Simulation summary

## rock-salt LaO (Fm-3m)
r2SCAN meta-GGA results
E_f: -3.1 eV/atom

## ZnSe2 (No. 113)
r2SCAN meta-GGA results
E_f: -0.5 eV/atom

## Ga4Sn3O12 (No. 2)
r2SCAN+rVV10 results
E_f: -1.9 eV/atom

## La2NiSn6 (No. 38)
r2SCAN meta-GGA results
E_f: -0.6 eV/atom

## Ti2Ta2NbC5 (No. 12)
r2SCAN meta-GGA results
E_f: -0.9 eV/atom

## BaGa4 (No. 139)
r2SCAN meta-GGA results
E_f: -0.5 eV/atom

## Ca6ZrS8 (Fm-3m)
r2SCAN meta-GGA results
E_f: -2.3 eV/atom

## Ba4SnS5 (No. 8)
r2SCAN+rVV10 results
E_f: -2.0 eV/atom

## LaO(O2) (Cmcm)
r2SCAN meta-GGA results
E_f: -2.3 eV/atom

## Sc4Zr3O12 (No. 2)
r2SCAN meta-GGA results
E_f: -3.8 eV/atom

## KYTe2 (No. 166)
r2SCAN+rVV10 results
E_f: -1.7 eV/atom

## Ba2Ta5O9 (No. 123)
r2SCAN meta-GGA results
E_f: -2.8 eV/atom

## NaMgRhH6 (F-43m)
r2SCAN meta-GGA results
E_f: -0.4 eV/atom

## NbMn2B4 (No. 71)
r2SCAN meta-GGA results
E_f: -0.6 eV/atom

## ZnAlPS (No. 25)
r2SCAN meta-GGA results
E_f: -0.8 eV/atom

## UTaC2 (No. 166)
r2SCAN meta-GGA results
E_f: -0.6 eV/atom

## CaGa2Se2S2 (No. 166)
r2SCAN+rVV10 results
E_f: -1.2 eV/atom

## Na2BeF4 (No. 14)
r2SCAN meta-GGA results
E_f: -3.2 eV/atom

## Ge4Te3S (P2/c)
r2SCAN+rVV10 results
E_f: 0.0 eV/atom

## PbMgGa2N4 (No. 121)
r2SCANh results
E_f: -0.3 eV/atom

## MgTi2(PO4)3 (No. 167)
HSE06 hybrid DFT results
E_f: -2.7 eV/atom

## Fe3Al3Ge2 (P-1)
r2SCAN meta-GGA results
E_f: 0.0 eV/atom

## ScI2Cl (No. 12)
r2SCAN+rVV10 results
E_f: -1.8 eV/atom

## LuMnPb2 (No. 55)
r2SCAN meta-GGA results
E_f: -0.2 eV/atom